Task: estimate the HSE06 ΔSCF on r²SCAN+rVV10 geometries result for a surface Ge atom (bonded to 3 Ge, and to Mo of the adsorbate; 0.5 Å below the adsorbate-free surface's top heavy atom; one of 2 alike) beside reacted Mo(CO)6 (split into C5MoO5 (on Ge) and CO (on Ge)) on Ge(100)-p(2×2) (clean, buckled dimers) (adsorbed at an areal density of 0.78/nm²) (remark: its lab check passed, but had no case like this; a 3p hole stands in for the 3d one; other products may be lower).
Answer: EB(Ge 3d5/2) (adsorbate-free surface E_vac = 0, calibrated to one experimental line) 33.63 eV and Ge 3d5/2 BE shift from the substrate signal -0.20 eV